HfVN₂ (space group P4/mmm) by SevenNet-l3i5 (machine-learned potential) (remark: without LO-TO splitting) → top zone-centre optical mode 406 cm-1
BaMn₄O₈ (space group R3̄m), same cell size and shape as CaMn₄O₈ by WC → electronic DOS in a window of about ±0.4 eV centered on the Fermi energy 0.395 states/eV per atom, spin polarization near E_F -99.78 %, largest on-site spin moment 2.352 μB
Pb₃SnSTe₃ (space group P4/mmm) by SevenNet-l3i5 (machine-learned potential) → polycrystalline shear modulus in the Voigt-Reuss-Hill approximation 20.43 GPa, aggregate Young's modulus Y (VRH) 52.15 GPa, second-order elastic constant C11 64.66 GPa, second-order elastic constant C12 40.76 GPa, second-order elastic constant C13 9.50 GPa, second-order elastic constant C33 101.1 GPa
InAlO₃ (space group R3̄c) by DFT (LDA) → calculated band gap 2.09 eV
Sn₅Si₃ (space group P3m1), biaxial ε_∥ = +0.75%, (0001) plane by DFT-PBEsol → relative change in the (0001) interplanar spacing -0.421 %
tin dioxide, freestanding sheet, uniaxially strained in-plane by +2%, normal to a shortest lattice vector, remaining dimensions unchanged by rSCAN → electron affinity χ 5.54 eV
TaVN₂ (space group P6̄m2), 6 GPa by MACE-MPA-0 (machine-learned potential) → atomic volume 9.7 A^3/atom
LaLuO₂S (space group P3m1), biaxial ε_∥ = -0.75%, (0001) plane by GW (G0W0@PBE) (remark: doubtful) → calculated band gap 3.84 eV